Calculated properties

Task: estimate the r²SCAN+rVV10 result for HNEtMe adsorbed on bare Co(0001) (coverage 1.19 per nm², intact).
Answer: shortest N(adsorbate)-Co(surface) bond length 2.13 Å, largest C-N bond length change, adsorbed minus free molecule 0.031 Å and largest C-H bond length change, adsorbed minus free molecule -0.010 Å